Computed values

According to r²SCAN, hydrogen interstitial close to the amorphous La$_{2}$O$_{3}$/amorphous SiO$_{2}$ interface (3.5 Å into the amorphous SiO2 from interface 2, bonded to 1 O at charge +1, bonded to 1 Si at charge -1) (remark: one site in one model; one charge is only metastable; includes a wider rearrangement of the stack; the same calculation in HSE06 missed its lab check) has a transition level above valence band of amorphous La2O3 (+1/0) of 3.89 eV.